Simulation summary

Crystal, Space group, Case, Method, Remark, Result
Sr₂Pd₃GaGe₄, "C222, no. 21", "substitutional potassium impurity at the strontium site, 1 out of 6", r²SCAN, -, density of states within about 0.4 eV of the Fermi level 0.407 states/eV per atom
TaMo₃S₆Se₂, "P6̄m2, no. 187", "neutral selenium monovacancy, 48-atom supercell", rVV10, -, density of states within about 0.4 eV of the Fermi level 0.194 states/eV per atom
TiPdNiSn, "F4̄3m, no. 216", -, LDA, -, density of states within about 0.4 eV of the Fermi level 0.701 states/eV per atom
Ti₂TaNbC₃, "R3m, no. 160", "neutral antisite titanium on the tantalum sublattice, 28-atom supercell", r²SCAN, -, density of states within about 0.4 eV of the Fermi level 0.530 states/eV per atom
Sr₂CuO₂F₂, "Fmmm, no. 69", -, HSE, -, density of states within about 0.4 eV of the Fermi level 0.085 states/eV per atom
CaPd2Zn2, I4/mmm, "neutral Pd vacancy (4-fold site), 30-atom cell", r²SCAN, -, density of states within about 0.4 eV of the Fermi level 0.338 states/eV per atom
CaNi₄O₈, "R3̄m, no. 166", "substitutional sulfur impurity at the nickel site (site 1 of 2), 1 out of 8", HSE, "doubtful: the run may have ended in a false, metastable or unconverged electronic or spin state", density of states within about 0.4 eV of the Fermi level 0.168 states/eV per atom; spin polarisation near the Fermi level 22.32 %
La₅Ir₂Sn, "Fmmm, no. 69", "neutral lanthanum monovacancy (3-fold site), 32-atom supercell", r²SCAN, -, density of states within about 0.4 eV of the Fermi level 0.884 states/eV per atom
Heusler ScPd₂Pb, -, "neutral scandium monovacancy, 32-atom supercell", r²SCAN, -, density of states within about 0.4 eV of the Fermi level 0.490 states/eV per atom
ordered TaW₀.₂₅Mo₀.₇₅, "Pmmm, no. 47", "neutral tantalum monovacancy (next to 4 Mo and 4 W), 32-atom supercell", GGA-PBEsol, -, density of states within about 0.4 eV of the Fermi level 0.799 states/eV per atom
MgIn2Bi, P4/mmm, "Tl substituting for In, 1 in 16", LDA, -, density of states within about 0.4 eV of the Fermi level 0.419 states/eV per atom
B2 TiRu, "Pm3̄m, no. 221", "substitutional manganese impurity at the titanium site, 25% Mn doping", r²SCAN, -, density of states within about 0.4 eV of the Fermi level 0.409 states/eV per atom; spin polarisation near the Fermi level 45.09 %; net spin moment of the cell 3.45 μB; largest spin moment on one atom 3.623 μB
TaWS₂Te₂, "P6̄m2, no. 187", "substitutional phosphorus impurity at the tellurium site, 1 out of 8", r2SCAN+D3(BJ), -, density of states within about 0.4 eV of the Fermi level 0.474 states/eV per atom
RuPt₂CuAl₈, "P422, no. 89", "neutral platinum monovacancy (next to 8 Al and 2 Cu), 24-atom supercell", HSEsol, -, density of states within about 0.4 eV of the Fermi level 0.345 states/eV per atom
Y₄MnGe₈, "Pmm2, no. 25", "neutral antisite manganese on the yttrium sublattice (site 4 of 4), 26-atom supercell", GGA-PBEsol, -, density of states within about 0.4 eV of the Fermi level 0.556 states/eV per atom; spin polarisation near the Fermi level -11.29 %; net spin moment of the cell 7.709 μB; largest spin moment on one atom 3.986 μB
Nb4O5, P42/nmc, "N substituting for O (site 1 of 2), 10% N", HSE, -, density of states within about 0.4 eV of the Fermi level 0.242 states/eV per atom
CrFe2Ni9, P4/mmm, "neutral Ni vacancy (site 3 of 4), 48-atom cell", GGA-PBEsol, -, density of states within about 0.4 eV of the Fermi level 1.024 states/eV per atom; spin polarisation near the Fermi level -9.32 %; net spin moment of the cell 45.94 μB; largest spin moment on one atom 2.970 μB
YbAl₂Si₂, "P3̄m1, no. 164", "neutral aluminum monovacancy, 30-atom supercell", r²SCAN, "doubtful: the average over energy may be far from the value at the Fermi level itself, and can even change the other way", density of states within about 0.4 eV of the Fermi level 2.576 states/eV per atom
Pt₃Ni₅Ge₃Si₅, "Cm, no. 8", -, HSE, -, density of states within about 0.4 eV of the Fermi level 0.241 states/eV per atom
FePd₂SeS, "Ima2, no. 46", -, r²SCAN, -, density of states within about 0.4 eV of the Fermi level 0.521 states/eV per atom
CrNi₆Sn, "P4/mmm, no. 123", "substitutional titanium impurity at the chromium site, 1 out of 4", GGA-PBEsol, -, density of states within about 0.4 eV of the Fermi level 0.907 states/eV per atom; spin polarisation near the Fermi level 35.22 %; net spin moment of the cell 5.306 μB; largest spin moment on one atom 1.644 μB
ScPtSn, "P6̄2m, no. 189", -, MS2, -, density of states within about 0.4 eV of the Fermi level 0.312 states/eV per atom
FeIr₄ZnGa₂, "P4/mmm, no. 123", -, r²SCAN, -, density of states within about 0.4 eV of the Fermi level 0.202 states/eV per atom; spin polarisation near the Fermi level 13.19 %; largest spin moment on one atom 3.441 μB
La₈CuSn₂, "P1̄, no. 2", "substitutional lead impurity at the tin site, 1 out of 6", r²SCAN, -, density of states within about 0.4 eV of the Fermi level 1.061 states/eV per atom
HfWCr4, F-43m, "Mn substituting for Cr, 1 in 16", GGA-PBEsol, -, density of states within about 0.4 eV of the Fermi level 1.130 states/eV per atom
Mg₂Pt₉Ag, "P4/mmm, no. 123", "substitutional gold impurity at the magnesium site, 1 out of 8", MS-PBEl, -, density of states within about 0.4 eV of the Fermi level 0.766 states/eV per atom
Mg₆FePd₅In₂, "P1, no. 1", closely spaced impurity pair, r²SCAN, -, density of states within about 0.4 eV of the Fermi level 0.380 states/eV per atom; spin polarisation near the Fermi level -10.24 %; net spin moment of the cell 4.392 μB; largest spin moment on one atom 2.666 μB; interaction energy of the pair (negative for attraction) -0.160 eV
L12 VIr₃, -, "substitutional ruthenium impurity at the iridium site, 1 out of 24", HSE12s, -, density of states within about 0.4 eV of the Fermi level 0.349 states/eV per atom
TiVMo₂N₄, "P6̄m2, no. 187", "substitutional carbon impurity at the nitrogen site (next to 3 Mo and 3 V), 1 out of 16", optB88-vdW, -, density of states within about 0.4 eV of the Fermi level 0.415 states/eV per atom
Sc₃ZnAl₃Ge₂, "P31m, no. 157", "substitutional tin impurity at the germanium site, 1 out of 6", SCAN+rVV10, -, density of states within about 0.4 eV of the Fermi level 0.448 states/eV per atom
HfWTi₂O₈, "Cmmm, no. 65", "neutral oxygen monovacancy (next to 2 Ti and 1 W), 24-atom supercell", r²SCAN, -, density of states within about 0.4 eV of the Fermi level 0.395 states/eV per atom
Zr2WSi2, P4/mbm, "neutral Zr vacancy, 30-atom cell", r2SCAN+SOC, -, density of states within about 0.4 eV of the Fermi level 0.409 states/eV per atom